Calculated properties

Formula, System, Functional, Remark, Result
amorphous oxide of In and Zn in the atomic ratio 1:2, "Zn atom (bonded to 5 O at 1.97 to 2.35 Å), pristine, quenched model 3", LAK on r2SCAN geometries, such values missed their lab check; a learned potential made the glass, quadrupole coupling C_Q of ⁶⁷Zn 25.6 MHz
amorphous In-Zn oxide (In:Zn = 1:5), "Zn atom (neighbours O at 1.90, 1.99, 2.03 and 2.06 Å; nearest metal Zn at 2.68 Å; 2.35 Å from the defect) at interstitial H (charge +1; as a hydroxyl; nearest metals Zn at 2.3 Å, Zn at 2.4 Å, In at 2.5 Å, In at 2.7 Å and Zn at 2.9 Å)", HSE06 on r2SCAN geometries, such values missed their lab check; a learned potential made the glass, quadrupole coupling C_Q of ⁶⁷Zn -26.7 MHz; field-gradient asymmetry η 0.46
amorphous oxide of Ga and Zn in the atomic ratio 1:5, "Zn atom (bonded to 4 O; 3.83 Å from the defect) at an O vacancy with one H 2.3 Å away (charge -1; as H on metal; the missing O was bonded to 1 Ga and 3 Zn; the metals nearest to the vacant site are Zn at 1.3 Å, Ga at 1.5 Å, Zn at 2.0 Å, Zn at 2.4 Å and Zn at 3.5 Å)", r2SCAN meta-GGA, "such values missed their lab check; a learned potential made the glass; metals trap two of the electrons, and in HSE06 such forms are almost never as stable as charge +1", quadrupole coupling C_Q of ⁶⁷Zn 26.1 MHz; field-gradient asymmetry η 0.29
amorphous Ga-Zn oxide (Ga:Zn = 1:1), "Zn atom (bonded to 4 O at 1.90 to 2.03 Å), defect-free, quenched sample 5", LAK on r2SCAN geometries, such values missed their lab check; a learned potential made the glass, quadrupole coupling C_Q of ⁶⁷Zn 26.5 MHz
amorphous oxide of Ga and Zn in the atomic ratio 1:2, "Zn atom (bonded to 4 O at 1.96 to 2.08 Å), pristine, quenched model 4", LAK on r2SCAN geometries, "such values missed their lab check; a learned potential made the glass; the sign means little, as η is near 1", quadrupole coupling C_Q of ⁶⁷Zn -23.1 MHz
amorphous oxide of In and Zn in the atomic ratio 1:3, "Zn atom (bonded to 4 O; 3.99 Å from the defect) at an O vacancy holding one H (charge -1; as H on metal; the missing O was bonded to 1 In and 3 Zn; nearest metals In at 1.5 Å, Zn at 1.8 Å, Zn at 1.9 Å, Zn at 2.2 Å and In at 3.3 Å)", r2SCAN meta-GGA, "such values missed their lab check; a learned potential made the glass; it may ionize in a larger cell; metals trap two of the electrons, and in HSE06 such forms are almost never as stable as charge +1", quadrupole coupling C_Q of ⁶⁷Zn 19.3 MHz; field-gradient asymmetry η 0.76
a-In–Ga–Zn–O with cation ratio In:Ga:Zn = 1:3:6, "Zn atom (with a share of the trapped electrons; neighbours O at 1.91 and 1.91 Å; nearest metal Ga at 2.45 Å; 1.52 Å from the defect) at an O vacancy (charge 0; the missing O was bonded to 1 Ga and 3 Zn; nearest metals Zn at 1.5 Å, Ga at 1.6 Å, Zn at 2.0 Å, Zn at 2.7 Å and Zn at 3.5 Å)", LAK on r2SCAN geometries, such values missed their lab check; a learned potential made the glass, quadrupole coupling C_Q of ⁶⁷Zn 50.8 MHz; field-gradient asymmetry η 0.30
a-In–Ga–Zn–O with cation ratio In:Ga:Zn = 1:4:1, "Zn atom (bonded to 4 O; 2.74 Å from the defect) at interstitial H (charge -1; as H on metal; nearest metals Ga at 1.6 Å, Zn at 2.7 Å, Ga at 3.1 Å, Ga at 3.2 Å and Zn at 3.3 Å)", HSE06 on r2SCAN geometries, such values missed their lab check; a learned potential made the glass; usually not the lowest form at this charge, quadrupole coupling C_Q of ⁶⁷Zn 21.8 MHz
a-In–Ga–Zn–O with cation ratio In:Ga:Zn = 2:1:3, "Zn atom (bonded to 5 O; to 4 O without the defect; 2.30 Å from the defect) at interstitial H (charge -1; as a hydroxyl; nearest metals Zn at 2.3 Å, Zn at 2.4 Å, Ga at 2.7 Å, Zn at 2.9 Å and Ga at 3.0 Å)", r2SCAN meta-GGA, "such values missed their lab check; a learned potential made the glass; it may ionize in a larger cell; metals trap two of the electrons, and in HSE06 such forms are almost never as stable as charge +1", quadrupole coupling C_Q of ⁶⁷Zn -13.0 MHz; field-gradient asymmetry η 0.40
a-In–Ga–Zn–O with cation ratio In:Ga:Zn = 1:1:4, "Zn atom (bonded to 5 O; 3.99 Å from the defect) at interstitial H (charge -1; as H on metal; nearest metals In at 1.8 Å, In at 2.1 Å, Zn at 2.2 Å, Zn at 2.4 Å and Zn at 3.2 Å)", LAK on r2SCAN geometries, such values missed their lab check; a learned potential made the glass; usually not the lowest form at this charge, quadrupole coupling C_Q of ⁶⁷Zn -13.0 MHz
amorphous InGaZnO4 (cooled at 3 K/ps), "Zn atom (bonded to 4 O; 2.89 Å from the defect) at an O vacancy with one H 2.2 Å away (charge -1; as H on metal; the missing O was bonded to 1 In, 1 Ga and 2 Zn; the metals nearest to the vacant site are Ga at 1.7 Å, Zn at 1.8 Å, Zn at 2.3 Å, In at 2.4 Å and Zn at 2.9 Å)", r2SCAN meta-GGA, "such values missed their lab check; a learned potential made the glass; metals trap two of the electrons, and in HSE06 such forms are almost never as stable as charge +1", quadrupole coupling C_Q of ⁶⁷Zn -20.7 MHz; field-gradient asymmetry η 0.20
a-In–Ga–Zn–O with cation ratio In:Ga:Zn = 1:1:2, "Zn atom (bonded to 4 O and 1 H; to 4 O without the defect; 1.78 Å from the defect) at interstitial H (charge -1; as H on metal; nearest metals Ga at 1.7 Å, Zn at 1.8 Å, Zn at 2.3 Å, Ga at 2.4 Å and Ga at 3.5 Å)", HSE06 on r2SCAN geometries, such values missed their lab check; a learned potential made the glass; usually not the lowest form at this charge, quadrupole coupling C_Q of ⁶⁷Zn 14.9 MHz
amorphous oxide of In and Zn in the atomic ratio 2:1, "Zn atom (bonded to 5 O at 1.92 to 2.34 Å), pristine, quenched model 4", LAK on r2SCAN geometries, such values missed their lab check; a learned potential made the glass, quadrupole coupling C_Q of ⁶⁷Zn -18.9 MHz